Simulation summary

| Formula | Space group | Functional | Result | expt. |
|---|---|---|---|---|
| La2NiO4 | Cmce | r2SCAN+U+rVV10 | crystal density 7.05 g/cc; E_compound − E_competing phases 2 meV per atom | La2NiO4 (Fmmm): density = 7.02 g/cm³ (powder, 298 K, from literature cell parameters, X-ray density) |
| Bi₄Pb₃Ni₂ | No. 31 | DFT (r2SCAN) | crystal density 10.11 g/cc; E_compound − E_competing phases 50 meV per atom; cohesive energy 2.96 eV per atom; D(E_F) 0.43 per eV per atom | - |
| MgInAlSiO6 | R3 | DFT (r2SCAN) | crystal density 5.20 g/cc; E_compound − E_competing phases 151 meV per atom; cohesive energy 5.62 eV per atom | - |
| chalcopyrite BeSiAs₂ | No. 122 | DFT (r2SCAN) | crystal density 4.10 g/cc; E_compound − E_competing phases -118 meV per atom; cohesive energy 3.85 eV per atom | - |
| CdAg₂SiTe₂Se₂ | No. 5 | r2SCAN+rVV10 | crystal density 5.73 g/cc; E_compound − E_competing phases 60 meV per atom; cohesive energy 3.15 eV per atom | - |
| SrCa2Pb4S7 | P1 | r2SCAN+rVV10 | crystal density 5.67 g/cc; E_compound − E_competing phases 16 meV per atom; cohesive energy 4.30 eV per atom | - |
| Ag₇Sr₂Se₆ | No. 162 | DFT (r2SCAN) | crystal density 6.52 g/cc; E_compound − E_competing phases 44 meV per atom; cohesive energy 3.27 eV per atom; D(E_F) 0.58 per eV per atom | - |
| V | Im-3m | DFT (r2SCAN) | crystal density 6.38 g/cc; E_compound − E_competing phases 0 meV per atom; cohesive energy 4.67 eV per atom; D(E_F) 1.67 per eV per atom | density = 6110 kg/m³, or 6.11 g/cm³ (bcc, 292 K), cohesive energy = 514.2 kJ/mol |